First-principles data

LaKO2 [P63/mmc]
functional: DFT (PBE)
calculated min. direct gap: 1.370 eV

Cu4 Ga1 In3 O8 [P2/m], uniaxially strained by +3% along [100], zero transverse strain
functional: HSE06 hybrid DFT
calculated min. direct gap: 1.829 eV